Simulation summary

Na2Ga2Ge (Cmcm) was studied in r2SCAN, where its shear modulus equals 18 GPa and its Young's modulus equals 46 GPa.
Within r2SCAN, lutetium hafnate (C2/m) is found to have a shear modulus of 29 GPa and a Young's modulus of 82 GPa.
rhombohedral DyCo12B6 (R-3m) was studied in r2SCAN, where its shear modulus equals 117 GPa and its Young's modulus equals 298 GPa.
niobium indium carbide MAX phase was studied in r2SCAN, where its shear modulus equals 104 GPa and its Young's modulus equals 259 GPa.
Within r2SCAN, Nb$_4$GaC$_3$ (P6$_3$/mmc) is found to have a shear modulus of 150 GPa and a Young's modulus of 370 GPa.
Within r²SCAN+rVV10, Mg$_2$GaSbN$_4$ (Pmn2$_1$) is found to have a shear modulus of 74 GPa and a Young's modulus of 189 GPa.
CdInAsS (Pmn2$_1$) was studied in r2SCAN, where its shear modulus equals 23 GPa and its Young's modulus equals 60 GPa.
Mg4HgS5 (R3m) was studied in r²SCAN+rVV10, where its shear modulus equals 18 GPa and its Young's modulus equals 50 GPa.